First-principles data

1. Sc2ZnCoGa4 (space group Amm2, orthorhombic): DFT-r2SCAN V/N 15.9 A^3/atom
2. HI3 (space group P21/m, monoclinic), at 6 GPa: r²SCAN+D3(BJ) V/N 27.3 A^3/atom